DFT results

| compound | system | theory | result |
|---|---|---|---|
| the product complex of the gas-phase protolysis HfCl3F + HCl → HfCl4 + HF | singlet | ωB97X-D3(BJ) | r(Hf–F) of the scissile bond 2.46 Å; bond order (Mayer) of the Hf–F bond broken on going from reactants to products 0.21; r(H–Cl) of the scissile bond 2.30 Å; bond order (Mayer) of the H–Cl bond broken on going from reactants to products 0.07; Hf–Cl distance (bond formed in the reaction) 2.38 Å; Mayer bond index of the Hf-Cl bond that the reaction creates 0.98 |
| reactant adduct in the vapor-phase protolysis step HfHF₃ + H₂ → HfH₂F₂ + HF | singlet | ωB97X-D3(BJ) | r(Hf–F) of the scissile bond 1.91 Å; bond order (Mayer) of the Hf–F bond broken on going from reactants to products 0.98; H···H separation for the bond broken by the reaction 0.76 Å; Mayer BO for the H-H bond that undergoes cleavage 0.91; Hf–H distance (bond formed in the reaction) 2.75 Å; Mayer bond index of the Hf-H bond that the reaction creates 0.07 |